DFT results

According to r2SCAN+rVV10, a free-standing ZrO₂ slab (parent phase: tetragonal P42/nmc, orientation: (001), cation layers: 6) (clean surfaces, biaxial strain ε = -3%, indices of the 3.6 × 3.6 × 5.2 Å bulk cell) (remark: not checked against measurements) has an effective co-ordination number of cation layer 1, counting inwards from each face and averaging the two of 4.6, an effective co-ordination number of cation layer 2, counting inwards from each face and averaging the two of 5.9 and an effective co-ordination number of cation layer 3, counting inwards from each face and averaging the two of 6.3. At the r2SCAN+rVV10 level, a free-standing (111) film of 5 cation layers cut from polar orthorhombic (Pca21) HfO2 (polar axis c, with 1 × (NH2⁻ added on the positive face and H⁺ added on the negative face) per 45 Å² cell) (remark: not checked against measurements) shows an effective coordination number in cation layer 1, counted from the positively polarized surface of 6.0, an effective coordination number in cation layer 2, counted from the positively polarized surface of 6.7, an effective coordination number in cation layer 3, counted from the positively polarized surface of 6.8, an effective coordination number in cation layer 4, counted from the positively polarized surface of 6.8 and an effective coordination number in cation layer 5, counted from the positively polarized surface of 5.9. According to r2SCAN+rVV10, a free-standing (100) film of 8 cation layers cut from antipolar orthorhombic (Pbca) Hf0.5Zr0.5O2 (indexed on a 10.0 × 5.2 × 5.1 Å cell, Hf and Zr in alternate planes, bare) (remark: not checked against measurements) has an effective co-ordination number of cation layer 1, counting inwards from each face and averaging the two of 5.4, an effective co-ordination number of cation layer 2, counting inwards from each face and averaging the two of 6.8, an effective co-ordination number of cation layer 3, counting inwards from each face and averaging the two of 6.9 and an effective co-ordination number of cation layer 4, counting inwards from each face and averaging the two of 6.9.